DFT results

At the DFT-HSE06 level, Mg on Y's site in YCoO3 in Pnma (remark: further charges may be stable) shows a transition level above valence band (0/-1) of 0.91 eV and a transition level below conduction band (0/-1) of 2.26 eV.
At the r2SCAN+rVV10 level, Pt$_{2}$PTe$_{2}$ in P6$_{3}$/mmc shows an exfoliation energy of 26.8 meV/Å², an exfoliation energy of 70 meV/atom, a layer states at Fermi level of 0.49 per eV per atom, a layer work function of 4.44 eV and a layer thickness between outermost nuclei of 5.68 Å.
According to DFT-HSE06, fluorine on the oxygen site paired with strontium on the zirconium site ($\mathrm{F_{O}}$–$\mathrm{Sr_{Zr}}$) in monoclinic zirconium dioxide (remark: shallow levels aren't counted) has a lowest stable charge of -1 e.
According to r2SCAN+rVV10, the (110) surface of Tl2PdSe2 in Pbam (ending in Tl over Se) has a tensile surface stress averaged over directions of 0.6 N/m.